scalar-relativistic r²SCAN gives a pair of neutral Mn and Tc atoms in vacuum (lowest state identified, spin-unrestricted SCF) a ⟨S²⟩ at 1.2 Å of 2.01, a ⟨S²⟩ at 1.3 Å of 2.01, a ⟨S²⟩ at 1.4 Å of 2.04, a ⟨S²⟩ at 1.5 Å of 2.04, a ⟨S²⟩ at 1.6 Å of 2.05 and a ⟨S²⟩ at 1.8 Å of 3.34.
RPBE-D3//r²SCAN+rVV10 gives SiMe3(NHSiMe3) adsorbed on bare monoclinic HfO2(-111) (coverage 0.76 per nm², reacted: split into SiC3H9 (on O) and SiC3H10N (on Hf), 1 Si-N bond opened) (remark: not checked against measurements; other products may be lower) a reactive adsorption energy relative to the gas-phase molecule (negative = exothermic) of -2.01 eV.
optB88-vdW//rev-vdW-DF2 gives Al(CH3)Cl(ads) on RhAl(110) with Al/Rh termination (remark: the same calculation in rev-vdW-DF2 missed its lab check) a formation energy (reference phases: Al(s), CH4(g), HCl(g), H2(g)) of -2.34 eV.
rev-vdW-DF2//r²SCAN+rVV10 gives the reaction SiHCl(g) → SiHCl* (addition to dangling bonds; the Si atom bridges the two sites) at two neighbouring atoms of a step's edge (bare Si and bare Si) on H-precovered 4H-SiC(000-1) surface with bilayer steps, bare only where the reaction needs open sites (slab model with a 2.62 nm² lateral cell) (remark: not checked against measurements; a structure isn't fully relaxed; its electronic state is in doubt; one of the step's bonds has already formed) an adsorption energy of the reactant before it reacts (negative values mean binding) of -3.27 eV.
DFT (r2SCAN) gives vacancy-mediated zinc diffusion on the titanium sublattice in C54 TiSi2 (path: the lowest for long-range travel along one line) (remark: not checked against measurements) a minimum eigenvalue of ΔPij = Pij(saddle) − ⟨Pij(ground state)⟩, averaged over orientations, P being the elastic dipole tensor (positive for expansion) of 2.0 eV, a ΔP2 (ΔP1 ≤ ΔP2 ≤ ΔP3), principal values of the saddle-point elastic dipole minus the orientation-averaged ground-state dipole, positive = expansive of 12.3 eV and a largest principal value of the saddle-point elastic dipole tensor relative to the orientationally averaged ground-state dipole tensor (positive for lattice expansion) of 17.0 eV.
scalar-relativistic r²SCAN gives an isolated pair of neutral Al and Hg atoms (lowest electronic state found, the interaction energy over the bare nuclei's repulsion) (remark: not checked against measurements) a ratio of the interatomic potential to the unscreened nuclear Coulomb repulsion at 1.2 Å of 0.00434, a ratio of the interatomic potential to the unscreened nuclear Coulomb repulsion at 1.3 Å of 0.00311, a ratio of the interatomic potential to the unscreened nuclear Coulomb repulsion at 1.4 Å of 0.00222, a ratio of the interatomic potential to the unscreened nuclear Coulomb repulsion at 1.5 Å of 0.00158, a ratio of the interatomic potential to the unscreened nuclear Coulomb repulsion at 1.6 Å of 0.00111 and a ratio of the interatomic potential to the unscreened nuclear Coulomb repulsion at 1.8 Å of 0.000520.
DFT (r2SCAN) gives the polar Pca2₁ phase of ZrO2 with 9.38 cat.% Ti (stress-free, one Zr29Ti3O64 SQS, homogeneous ferroelectric reversal along the tetragonal-mediated path) (remark: the same calculation in r2SCAN+rVV10 missed its lab check; real films switch at far lower fields) a forward-switching intrinsic Ec, from the steepest gradient of the energy–polarization path of 6.5 MV/cm and an intrinsic switching field from the maximum slope of the energy path, backward of 9.2 MV/cm.
hybrid DFT (HSE06) gives wurtzite AlN doped with Sc (16.7% of all cation sites), with the dopants restricted to alternating c-planes (single-domain configuration, supercell of Al40Sc8N48, σij = 0 for all components) an elastic constant C11 of 354 GPa, an elastic constant C12 of 142 GPa, an elastic constant C13 of 124 GPa, an elastic constant C33 of 296 GPa and an elastic constant C44 of 108 GPa.
r²SCAN+rVV10 predicts that the reaction SiH4(g) → SiH3* + H* (dissociative adsorption; SiH3 goes to the Ge atom and H to the Sn atom) at the two atoms of one dimer (bare Ge and bare Sn) on otherwise hydrogen-covered germanium (001)-(2×1) surface (slab model with a 2.56 nm² lateral cell) has a r(Si-Ge), bond formed, in the product geometry of 2.37 Å and a r(H-Sn), bond formed, in the product geometry of 1.72 Å.
RPBE//rev-vdW-DF2 gives MoOI* → MoI* + O* on the Si-terminated tetragonal MoSi2(112) surface (remark: this method puts whole depositions too far uphill) a reaction energy E_rxn, non-interacting separate adsorbates of -0.02 eV.
hybrid DFT (HSE06) gives an N-Si2 dangling bond near the polar GaN/Si3N4 interfaces (3.3 Å into the amorphous Si3N4 from interface 2, the N face, (000-1), of GaN against Si3N4, total charge 0, reaction: N-H → bare N + H on a nearby anion) (remark: one path at one site in one model; not checked against measurements) an energy of the transition state relative to the neutral passivated site alone of 2.05 eV and an energy of the final state relative to the neutral passivated site alone of 1.6 eV.
rev-vdW-DF2 gives the loss of one O atom from adsorbed WO2F to the W(110) surface, leaving WOF* and O* (remark: this method puts whole depositions too far uphill) a reaction energy E_rxn, non-interacting separate adsorbates of -0.70 eV.